DFT results

Within DFT-PBEsol, an ordered alloy with copper at a site fraction x = 1/16 on the ruthenium sublattice of ruthenium (space group P63/mmc, hexagonal) (Ru15Cu (P-6m2), uncharged cell) is found to have a mean lattice parameter ⟨a⟩ (host-cell basis) of 2.687 Å and a mean cell parameter c, normalised to the host cell of 4.239 Å.